## Zr4PtCu in P4/mmm
HSE06 hybrid DFT results
remark: doubtful: it includes the strain energy of another functional's geometry
formation energy: -0.46 eV per atom

## copper nickel antimonide Cu5NiSb2 in I4/mmm
GGA-PBEsol results
formation energy: 0.03 eV per atom

## LaCu2 in I41/amd
DFT-LDA results
remark: doubtful: it includes the strain energy of another functional's geometry
formation energy: -0.12 eV per atom

## germanium monoxide (GeO) in Imm2, free-standing 2D crystal, layer number N = 1
r2SCAN+rVV10 results
formation energy: -1.14 eV per atom